First-principles data

At the r²SCAN level, Al$_2$Ge$_2$O$_7$ (P$\bar{1}$, triclinic) shows a mass per unit volume of 5.16 g/cm³, an energy relative to the most stable decomposition products of 38 meV per atom and a cohesive energy of 5.63 eV per atom.

According to r²SCAN+U, VO2 (Pmn21) has a mass per unit volume of 4.65 g/cm³. Measurements on VO2 (P21/c) find a density of 4.65 g/cm³.

According to r²SCAN, Fe$_4$CoPt$_2$Ga (P4/mmm, tetragonal) has a mass per unit volume of 11.81 g/cm³, an energy relative to the most stable decomposition products of 127 meV per atom, a cohesive energy of 4.91 eV per atom and a DOS at E$_F$ of 0.50 per eV per atom.

At the r²SCAN level, WIr$_3$Si$_4$ (Pmc2$_1$, orthorhombic) shows a mass per unit volume of 12.88 g/cm³, an energy relative to the most stable decomposition products of 108 meV per atom, a cohesive energy of 6.51 eV per atom and a DOS at E$_F$ of 0.33 per eV per atom.

At the r²SCAN+rVV10 level, HgBe4Se5 (P3) shows a mass per unit volume of 5.45 g/cm³, an energy relative to the most stable decomposition products of 53 meV per atom and a cohesive energy of 3.73 eV per atom.

At the r²SCAN+rVV10 level, In$_2$GeS$_5$ (Imm2, orthorhombic) shows a mass per unit volume of 3.92 g/cm³, an energy relative to the most stable decomposition products of 68 meV per atom and a cohesive energy of 3.66 eV per atom.

At the r²SCAN+rVV10 level, Li$_3$LaAs$_2$ (P$\bar{3}$m1, trigonal) shows a mass per unit volume of 4.49 g/cm³, an energy relative to the most stable decomposition products of -22 meV per atom and a cohesive energy of 3.71 eV per atom.

According to r²SCAN, VRu$_2$B (Cmcm, orthorhombic) has a mass per unit volume of 9.57 g/cm³, an energy relative to the most stable decomposition products of 89 meV per atom, a cohesive energy of 6.23 eV per atom and a DOS at E$_F$ of 0.87 per eV per atom.